LaCrCl2F4 [I4/mmm] by HSE06 hybrid DFT -> crystal density 3.055 g/cc, average nearest-neighbour interatomic distance 2.068 angstrom, length of lattice vector a 5.959 angstrom, cell parameter along the c axis 10.34 angstrom, mean F NN distance 1.904 angstrom, mean Cl NN distance 2.356 angstrom
LaGa₂Ge₂ [P-3m1, no. 164] by r²SCAN+D3(BJ)+SOC -> near-Fermi-level density of states (DOS, window half-width ≈ 0.4 eV) 0.318 states/eV per atom
Tc₂P₃ (100) [C2/m, no. 12], 20.4 Å slab by r²SCAN+SOC -> E_vac − EF 5.23 eV
Cd₂HgZn₃Te₆ [Pm, no. 6] by r2SCAN meta-GGA -> length of lattice vector a 7.783 angstrom, lattice parameter b 4.468 angstrom, cell parameter along the c axis 10.96 angstrom
MgPb₂S₃ [P-3m1, no. 164] by DFT-LDA -> electron effective mass 0.27 m0
Sc₃RuGa₃Ge₂ [P31m, no. 157], neutral antisite Ga on the Ge sublattice, 54-atom supercell by r²SCAN+D3(BJ)-ATM -> near-Fermi-level density of states (DOS, window half-width ≈ 0.4 eV) 0.283 states/eV per atom
Ca₂MgPd₄Sb₃ [P-4m2, no. 115] by r2SCAN meta-GGA -> length of lattice vector a 4.453 angstrom, cell parameter along the c axis 11.01 angstrom
Ti₄SiN₂ [Cmcm, no. 63] by HSE06 hybrid DFT -> near-Fermi-level density of states (DOS, window half-width ≈ 0.4 eV) 0.382 states/eV per atom